{"formula": "Au3Cd4", "sg": "I4/mmm, #139", "xc": "HSE06 hybrid DFT", "E_f [eV/atom]": -0.14}
{"formula": "TaW7", "sg": "C2/m, #12", "xc": "GAM", "N(E) within ~0.2 eV of EF [states/eV per atom]": 0.296, "total energy with respect to the Immm structure [meV/atom]": -1.54}
{"formula": "Mg2HgBN3", "sg": "I4/mmm, #139", "xc": "r2SCAN meta-GGA", "N(E) within ~0.4 eV of EF [states/eV per atom]": 0.153, "GH [GPa]": 22.12, "isotropic Young's modulus in the Voigt–Reuss–Hill (VRH) scheme [GPa]": 62.48, "stiffness matrix element C11 [GPa]": 136.6, "stiffness matrix element C12 [GPa]": 134.2, "stiffness matrix element C13 [GPa]": 92.07}
{"formula": "MgAg2TeSe4", "sg": "Cmmm, #65", "xc": "DFT (PBEsol)", "volume [A^3/atom]": 21.7}